According to r2SCAN+rVV10 with HSE06 band edges, PtGe$_2$(010) [Pnnm]/KF(100) [Fm$\bar{3}$m] (remark: this method failed a lab check: a barrier's change between two metals on one substrate) has an electron barrier height of 2.70 eV and a hole barrier height of 5.70 eV.
At the r2SCAN+rVV10 level, Pm-3m TiRu(110) on Fm-3m ZrO2(111) shows a shortest nearest-neighbor distance across the interface of 1.94 Å and an interface dipole of 0.394 eV.
According to r2SCAN+rVV10, Ni$_2$B(101) [I4/mcm]/NiSi(011) [Pnma] has an interfacial work of separation of 4.47 J m⁻², a shortest nearest-neighbor distance across the interface of 2.13 Å and a contact potential difference (CPD) of 0.183 eV.
According to r2SCAN+rVV10, Fm-3m ZrO2(110) on Ia-3 Lu2O3(110) has an interfacial work of separation of 3.38 J m⁻², a shortest nearest-neighbor distance across the interface of 2.08 Å and an interface dipole of 0.663 eV.
At the HSE06 + SOC level, In0.125Al0.875As/AlAs on AlAs0.875Sb0.125(001) shows a conduction-band offset (AlAs minus In$_{0.125}$Al$_{0.875}$As) of -0.0958 eV, a valence-band offset (In$_{0.125}$Al$_{0.875}$As minus AlAs) of 0.0631 eV, a theoretical band gap E$_g$ of In$_{0.125}$Al$_{0.875}$As of 1.93 eV and a theoretical band gap E$_g$ of AlAs of 1.90 eV.
At the DFT (r2SCAN) level, Sc5Ge3 (space group P63/mcm) shows a rigidity modulus of 73 GPa and a Young's modulus (Y) of 172 GPa.
According to HSE06 + SOC, ZnO/Cd0.1875Zn0.8125O on ZnO(10−10) (remark: this method failed a lab check: barrier for holes) has a valence-band offset (ZnO minus Cd$_{0.1875}$Zn$_{0.8125}$O) of -0.0906 eV.
At the r2SCAN+rVV10 with HSE06 band edges level, Ca$_4$As$_2$O(001) [I4/mmm]/Bi$_2$Te$_2$Se(0001) [R$\bar{3}$m] shows a valence-band offset (Ca$_4$As$_2$O minus Bi$_2$Te$_2$Se) of 1.06 eV and a conduction-band offset (Ca$_4$As$_2$O minus Bi$_2$Te$_2$Se) of 2.63 eV.
At the r2SCAN+rVV10 level, HoAuSn(110) [F$\bar{4}$3m]/CuInS$_2$(110) [I$\bar{4}$2d] shows an interfacial work of separation of 1.46 J m⁻², a shortest nearest-neighbor distance across the interface of 2.54 Å and an interface dipole of -0.787 eV.
According to r2SCAN+rVV10, Pnma NiSi(111) on R-3m SnSb2Te4(0001) has a shortest nearest-neighbor distance across the interface of 2.41 Å and an interface dipole of -0.00419 eV.
According to r2SCAN+rVV10, Ni$_3$Sn$_4$(100) [C2/m]/CdSiAs$_2$(110) [I$\bar{4}$2d] (remark: this method failed a lab check: work of separation) has an interfacial work of separation of 1.80 J m⁻².
At the r2SCAN+rVV10 with HSE06 band edges level, SrS(100) [Fm$\bar{3}$m]/LaP(100) [Fm$\bar{3}$m] shows a valence-band offset (SrS minus LaP) of -1.97 eV and a conduction-band offset (SrS minus LaP) of 1.37 eV.
At the DFT (r2SCAN) level, the (102) surface plane of bismuth copper oxytelluride (BiCuOTe) (space group P4/nmm) shows a work function of 4.0 eV.
According to r2SCAN+rVV10, Zr(0001) [P6$_3$/mmc]/Li$_2$O(111) [Fm$\bar{3}$m], lattice match 2 (remark: this method failed a lab check: work of separation) has an interfacial work of separation of 0.758 J m⁻².
At the DFT (r2SCAN) level, InPr2H2 (space group No. 139) shows a bulk modulus B of 60 GPa.
According to r2SCAN+rVV10 with HSE06 band edges, ZnTe(110) [F$\bar{4}$3m]/RbGeI$_3$(110) [Pm$\bar{3}$m] has a valence-band offset (ZnTe minus RbGeI$_3$) of 0.0507 eV and a conduction-band offset (ZnTe minus RbGeI$_3$) of 1.73 eV.
At the r2SCAN+rVV10 level, TaC(100) [Fm$\bar{3}$m]/Nb$_3$Au(100) [Pm$\bar{3}$n] shows an interfacial work of separation of 3.28 J m⁻², a shortest nearest-neighbor distance across the interface of 2.30 Å and a contact potential difference (CPD) of -0.754 eV.
According to r2SCAN+rVV10, MoP(10$\bar{1}$0) [P$\bar{6}$m2]/Cu$_2$CdSiS$_4$(110) [Pmn2$_1$] (remark: this method failed a lab check: work of separation) has an interfacial work of separation of 0.619 J m⁻².
At the r2SCAN+rVV10 level, PtCoO$_2$(0001) [R$\bar{3}$m]/Rb$_3$AuO(110) [Pm$\bar{3}$m] shows a shortest nearest-neighbor distance across the interface of 2.66 Å and an interface dipole of 6.17 eV.
At the r2SCAN with HSE06 band edges level, YGe on Si(111) shows an electron barrier height of 0.388 eV and a hole barrier height of 0.731 eV.
At the r2SCAN+rVV10 level, I4/mcm Mo5Si3(110) on P4/mbm Hf3Si2(100) shows an interfacial work of separation of 4.25 J m⁻², a shortest nearest-neighbor distance across the interface of 2.40 Å and a contact potential difference (CPD) of 1.08 eV.
At the DFT (r2SCAN) level, ordered Cd$_{0.2}$Zn$_{0.8}$S (space group P3m1) shows a total magnetic moment per atom of 0.0 μB per atom.
At the r2SCAN+rVV10 level, In$_4$Se$_3$(010) [Pnnm]/LiF(100) [Fm$\bar{3}$m] shows an interfacial work of separation of 0.155 J m⁻², a shortest nearest-neighbor distance across the interface of 2.90 Å and an interface dipole of 0.503 eV.
At the r2SCAN with HSE06 band edges level, Cu on In2AsP(110) (remark: this method failed a lab check: a barrier's change between two contacts on one III–V crystal; this method failed a lab check: a barrier's change between two nitrides or other such compounds on Si or Ge) shows an electron barrier height of -0.139 eV and a hole barrier height of 0.890 eV.